Q: What does WC give for Zr at the Hf position (next to 4 C and 2 N) in HfTiCN (P4mm, No. 99) (25% Zr substitution)?
A: The density of states within about 0.4 eV of the Fermi level is 0.269 states/eV per atom.

Task: estimate the vdW-DF-cx result for Al2ScInO6 (P21/c, No. 14) (remark: doubtful: it includes the strain energy of another functional's geometry).
Answer: energy of formation -2.75 eV per atom

Q: What does r2SCAN give for L12 Cu3Al (Pm-3m, No. 221)?
A: The elastic Debye temperature is 386.3 K.

Q: What does PBEsol give for CsCl-type caesium iodide(1 1 0) (9.6 Å thick)?
A: The mean distance to the nearest neighbour is 3.874 Å, the distance between the film's outermost nuclei is 6.362 Å and the shortest distance between two atoms is 3.848 Å.

Q: What does LDA give for MnCoAs2(1 0 0) (Pmn21, No. 31) (5.2 Å thick)?
A: The work function is 4.65 eV.

Q: What does PBEsol give for ZrHgS3(11-20) (R-3c, No. 167) (9.9 Å thick)?
A: The surface energy is 0.51 J/m².

Task: estimate the LDA (VWN) result for ZrHfC2(1 1 0) (P4/mmm, No. 123) (9.4 Å thick).
Answer: density of states within about 0.2 eV of the Fermi level 0.186 states/eV per atom

Task: estimate the r2SCAN+rVV10 result for Sb4Se3SI4 (Pm, No. 6) (remark: doubtful: it includes the strain energy of another functional's geometry).
Answer: energy of mixing from SbSeI and SbSI in the Pnma structure 1.860 meV/atom

Q: What does PBEsol give for rock salt hafnium(IV) carbide(0 0 1) (13.9 Å thick)?
A: The work function is 4.19 eV.
Measurements on HfC (Fm-3m) find a work function of 3.4 eV.

Q: What does PBE give for Mn at the Ni position in Ni2Co3Si10 (P-1, No. 2) (1 in every 4 substituted)?
A: The density of states within about 0.4 eV of the Fermi level is 0.326 states/eV per atom.

Task: estimate the LDA result for 1T-SnSSe.
Answer: volume 23.2 Å³ per atom

Task: estimate the PBE result for a neutral vacant Ge site in α-quartz germanium(IV) oxide (P3121, No. 152) (calculated in a cell of 27 atoms).
Answer: mean outward shift of the defect site's first shell of neighbours -0.246 Å and largest shift of a host atom 0.626 Å

Task: estimate the PBE result for the (10-10) surface of Ta2ZrN3 (P-62m) (18.3 Å film).
Answer: surface energy 2.79 J/m²

Q: What does PBEsol give for S at the N position in aluminium nitride (F-43m, No. 216) (1 in every 27 substituted)?
A: The substitution energy is 3.28 eV.

Q: What does LDA give for Al at the Si position in willemite-II trisilicon tetranitride (I-43d, No. 220) (16.7% Al substitution) (remark: doubtful)?
A: The net spin moment of the cell is 0.155 μB and the largest spin moment on one atom is 0.024 μB.

Task: estimate the PBE result for the (010) surface of CsYAg8 (C2/m) (7.1 Å film).
Answer: work function 3.67 eV